Computed values

(110)-oriented zinc blende cadmium(II) oxide surface, 7.2 Å film by DFT (PBEsol) → specific surface energy 0.8 J/m2 [measured: CdO (Fm-3m): mean surface energy 0.5 J/m² (rough surface enthalpy from heat of dissolution of powder, heat of solution calorimetry)]
TaN in P63/mmc, (10-10) surface, 10.1 Å film by r2SCAN meta-GGA (remark: doubtful: it includes the strain energy of another functional's geometry) → specific surface energy 1.8 J/m2
ScAlO3 (scandium orthoaluminate) in R-3, (11-20) surface, 7.6 Å film by DFT (PBE) → specific surface energy 1.4 J/m2
layered hexagonal AlN in P63/mmc, (0001) surface, 12.6 Å film by DFT-LDA (remark: doubtful: it includes the strain energy of another functional's geometry) → specific surface energy 1.2 J/m2
In4AlP2As3 in I-4m2, (100) surface, 4.2 Å film by vdW-DF-cx (remark: doubtful: it includes the strain energy of another functional's geometry) → specific surface energy 0.6 J/m2
Mo2AsP in Pmn21, (100) surface, 9.8 Å film by WC (remark: doubtful: it includes the strain energy of another functional's geometry) → specific surface energy 2.1 J/m2
(11-20)-oriented ordered In0.4Ga0.2Al0.4P surface in R3m, 8.0 Å film by PET-OMat-S (machine-learned potential) → specific surface energy 0.7 J/m2
Ge2Sb2Te5 in Cm, (010) surface, 9.0 Å film by SevenNet-0 (machine-learned potential) → specific surface energy 0.1 J/m2